Calculated properties

AlVC2 (P63mc) by GGA-PBEsol => calculated bandgap 0.6 eV
AuBr (P42/ncm), (001) plane strained biaxially by +0.8% by PBE0@PBE => calculated minimum direct band gap 3.197 eV
LiSbO2 (P3m1), at a pressure of 2 GPa by PBE+D3 => atomic volume 15 A^3/atom
Al4TeSeS2 (P3m1), in the unit cell of Ga4TeSeS2 by PBE+D3(BJ) => calculated minimum direct band gap 1.123 eV
γ-Sn3N4 by revTPSS => calculated minimum direct band gap 0.408 eV; vs expt.: band gap = 1.55 eV (γ, spinel)
PtCu3 (P4/mmm), on the lattice of CoCu3 by DFT-LDA => N(E) within ~0.2 eV of EF 0.401 states/eV per atom, ⟨vF⟩ 7.363 10⁵ m/s
Ti4C3N (R-3m), (0001) in-plane biaxial strain of -3%, no out-of-plane cell relaxation by GGA-PBE => average nearest-neighbor distance ⟨dNN⟩ 2.100 angstrom, minimum first-shell coordination distance d_min of C 2.086 angstrom, maximum distance from C to its first-shell neighbors 2.136 angstrom
CaFe2OS2 (Pmmn) by DFT-LDA => N(E) within ~0.4 eV of EF 0.871 states/eV per atom, near-EF spin polarization 5.37 %, largest local magnetic moment (spin contribution) 2.517 Bohr magnetons
WSTe (R3m) by DFT-LDA => atomic volume 20 A^3/atom
Al2TaVO8 (P2) by r2SCAN meta-GGA => average of the 6 shortest interatomic distances from the V site 1.903 angstrom
GaB2N2Sb (Cm), in the unit cell of AlB2N2Sb by DFT-LDA (remark: doubtful) => N(E) within ~0.2 eV of EF 0.123 states/eV per atom
InGaPAs (Pmm2), -1.2% uniaxial strain along [010] by PBE0 => calculated bandgap 1.6 eV
InGa2Bi3 (P3m1) by DFT-LDA (remark: doubtful: it includes the strain energy of another functional's geometry) => formation energy from the elements 0.1 eV/atom
Ni2In-type FeNiGe by GGA-PBE (remark: not the ground state) => magnetization M 0.7 μB/atom
PtZnSeTe (P4/mmm) by PET-OMAD-S (machine-learned potential) => shear modulus (VRH average) 32.50 GPa, Hill Young's modulus EH 87.96 GPa, elastic stiffness c11 138.5 GPa, elastic stiffness c12 107.8 GPa, elastic stiffness c13 50.20 GPa, elastic stiffness c33 205.1 GPa
trigonal Se, (10-10) plane strained biaxially by -1.6% by PBEsol+D3(BJ) (remark: without LO-TO splitting) => highest optical phonon frequency at Γ 201 1/cm; vs expt.: unstrained Se (trigonal, P3121): highest zone-centre phonon = 237 cm⁻¹ (A1 Raman)
MoCrC2Te2 (P2/m) by DFT-LDA => N(E) within ~0.2 eV of EF 0.459 states/eV per atom
theta-Al2O3 by GGA-PBEsol => total (electronic + ionic) dielectric constant 9; vs expt.: Al2O3 (α, R-3c): static permittivity = 9.5
Gd3Ni7BP (P63/mmc) by PBE+U => formation energy from the elements -0.5 eV/atom
ordered In0.75Al0.25 (I4/mmm) by GGA-PBEsol => crystal density 6.624 g/cc, average nearest-neighbor distance ⟨dNN⟩ 3.149 angstrom, cell length a 4.736 angstrom, lattice constant c 8.303 angstrom, average of the 12 shortest interatomic distances from the In site 3.216 angstrom
Hf2Nb3 (Fmmm), (100) plane strained biaxially by +0.75% by GGA-PBEsol => atomic volume 19 A^3/atom
Al3BN4 (P3m1), at a pressure of 4 GPa by DFT-LDA => calculated bandgap 4.6 eV
TaWSSe3 (P3m1) by rVV10 => formation energy from the elements -0.7 eV/atom
ordered Sn0.5Ge0.5 (Imm2), (100) plane strained biaxially by +1.2% by GGA-PBEsol => N(E) within ~0.2 eV of EF 0.116 states/eV per atom, E_strained − E_unstrained 2.167 meV atom⁻¹, average in-plane stress (σxx + σyy)/2 (tensile > 0) 1.019 GPa